## ordered Mg0.5Hg0.25Zn0.25Se (R3m)
GGA-PBEsol results
calculated smallest direct gap: 0.534 eV